crystal  system  method  remark  soft-mode frequency along a [cm-1]  soft-mode frequency along b [cm-1]  soft-mode frequency along c [cm-1]  soft-mode share of the ionic permittivity along a  soft-mode share of the ionic permittivity along b  soft-mode share of the ionic permittivity along c
perovskite-type SrTiO3  (111) film at +1% biaxial strain, space group Cc, pseudocubic axes a ≤ b ≤ c  LDA  the same calculation in r2SCAN+rVV10 missed its lab check; functionals disagree on how polar it is; the cell is polar, so this may be a frozen ferroelectric's response; r2SCAN+rVV10 missed a lab check of how strain shifts anatase's soft mode; omits the quantum motion that keeps real SrTiO3 non-polar  30  30  30  0.68  0.13  0.13